Simulation summary

According to r2SCAN+rVV10+SOC, Sr₂PdZn (R3m) (remark: doubtful) has a mean Fermi velocity of 5.298 10⁵ m/s.